DFT results

Ag2AlSbS4 in P1; r2SCAN shifted to the HSE06 gap; refractive index at 589 nm at 36° to the c axis 2.84; index of refraction at 51° to the a-axis for a wavelength of 589 nm 2.91; index of refraction at 49° to the b-axis for a wavelength of 589 nm 3.39
CoFe2Br8 in C2/m; r2SCAN+U+rVV10; spacing between the uppermost valence band and the next one of like spin 0.02 eV